Computed values

the transition state of the gas-phase ligand exchange TaH2Br3 + SiH4 → TaH3Br2 + SiH3Br, singlet path; ωB97X-D3(BJ); Ta-Br distance (breaking bond): 2.63 Å; Ta-Br Mayer bond order (breaking bond): 0.59; Si-H distance (breaking bond): 1.75 Å; Si-H Mayer bond order (breaking bond): 0.35; Ta-H distance (forming bond): 1.81 Å; Ta-H Mayer bond order (forming bond): 0.53